Simulation summary

When hexagonal InFeO3 [P6_3/mmc] (element: Fe) is calculated with PBEsol+U+V (U and V by linear response), the largest moment of an atom by PBEsol+U+V is 3.77 μB.

When rutile-type FeF2 is calculated with PBEsol+U+V (U and V by linear response), the largest moment of an atom by PBEsol+U+V is 3.41 μB.

When CsMnBr3 [Pm-3m] (element: Mn) is calculated with PBEsol+U+V (U and V by linear response), the largest moment of an atom by PBEsol+U+V is 4.56 μB.

When CrAsO4 [I4_1md] (element: Cr) is calculated with PBEsol+U+V (U and V by linear response), the largest moment of an atom by PBEsol+U+V is 2.40 μB.